| Formula | Symmetry | Case | Theory | Remark | Highest zone-center phonon [cm-1] |
|---|---|---|---|---|---|
| CaRhNiGe2 | I-4m2 | at the lattice parameters of CaRhNiSi2 | PBEsol | without LO-TO splitting | 303 |